First-principles data

According to r2SCAN on r2SCAN+rVV10 geometries, a Cl atom (bonded to 3 Pt of the surface) of the adsorbed product of the step TiCl4 → TiCl3* + Cl* on pristine Pt(111) (0.94 nm⁻² coverage) (remark: the program warned about the relaxation's electronic state; the product may have lower forms) has a Bader charge of Cl (ground state) of -0.30 e, a Bader charge of Cl (with the core hole, counting its charge) of 0.04 e and an adsorbate's gain of Bader electrons with the core hole (which overstates the charge transfer) of 0.70.
According to HSE06, an In–F defect pair (In(Ga)–F(i)) in wurtzite gallium(III) nitride in P63mc, no. 186 (charge 0, spin 1/2, about C1 symmetry, nucleus: F with 2 Ga at 1.86 to 2.01 Å, part of the defect, 2.19 Å from the atom with the most spin) (remark: this charge is never the stable one; in a test radical the isotropic part was over 25% off the all-electron value) has an isotropic ¹⁹F hyperfine coupling a of 274 MHz and an axial ¹⁹F hyperfine coupling b (A∥ = a + 2b) of 132 MHz.
According to DD-PBE0 on HSE06 geometries, a N–N defect pair (NO–NO) in monoclinic zirconium dioxide in P21/c, no. 14 (charge +3, spin 1/2, on the O site with 3 Zr at a mean 2.09 Å and the O site with 3 Zr at a mean 2.09 Å, about C1 symmetry, nucleus: O with 4 Zr at 2.15 to 2.26 Å, 2.63 Å from the atom with the most spin) has an isotropic ¹⁷O hyperfine coupling a of -2.63 MHz, an axial ¹⁷O hyperfine coupling b (A∥ = a + 2b) of -1.22 MHz, a quadrupole coupling eQVzz/h of ¹⁷O of -0.90 MHz and a net spin on the atom (in its Voronoi cell) of 0.009 electrons.
According to one-shot HSE06 on r2SCAN+rVV10 orbitals and geometries, an unsupported (011) nanosheet comprising 12 cationic layers of orthorhombic Pca21-Hf0.5Zr0.5O2 (polar axis: c, ordering: alternate Hf and Zr planes, adsorbates: none) (remark: not checked against measurements; includes the effect of the field from its faces' net charge; it may have no barrier to the lower form; only metastable) has an excess energy per surface area (mean of both faces, relative to the crystal) of 1.852 J/m² and an energy relative to the bulk monoclinic (P21/c) phase of 427.2 meV per cation.